Crystal & Space group & Case & Functional & Remark & min(HER margin, OER margin) at pH = 7 (HSE06, most stable surface) [eV] \\
\hline
ScAl7P8 & P3m1 & (10-10) surface, against: water & band alignment (HSE06, as a correction to r2SCAN+rVV10) & about 0.4 eV more on a face of like energy & 0.21 \\
Mg3CdTe4 & Pmn21 & (010) surface, against: water & band alignment (HSE06, as a correction to r2SCAN+rVV10) & - & 0.80 \\